{"compound": "RhPt4Cu7", "space_group": "P-3m1", "method": "hybrid DFT (HSE06)", "bulk modulus B [GPa]": 190}
{"compound": "NiSiO₃(001)", "space_group": "C2/c", "system": "4.9 Å thick layer", "method": "hybrid DFT (HSE06)", "remark": "doubtful: the cells may differ in a second way, such as a distortion that only some of them made, so their differences needn't come from the stated change", "valence band maximum below the vacuum level [eV]": 7.03}
{"compound": "MgInBi", "space_group": "F-43m", "system": "neutral Mg interstitial, 24-atom cell", "method": "WC", "remark": "doubtful", "total spin magnetic moment of the cell [μ_B]": 0.380, "largest on-site spin moment [μ_B]": 0.012}
{"compound": "MnCrFe₄Pt₂Pd₄", "space_group": "P1̄", "method": "DFT (PBEsol)", "density [g cm⁻³]": 11.73, "mean nearest-neighbour distance [angstrom]": 2.593, "a-axis length [angstrom]": 4.577, "lattice parameter b [angstrom]": 6.045, "cell length c [angstrom]": 6.543, "mean bond length at the Mn site for 12-fold coordination [angstrom]": 2.697}